Ba7Al4Sb9 (Pmmn): theory against experiment

Density. Calculations give 5.09 g/cm³ with r2SCAN+rVV10. Experiment gives 5.14 g/cm³ (orthorhombic, single crystal, X-ray density).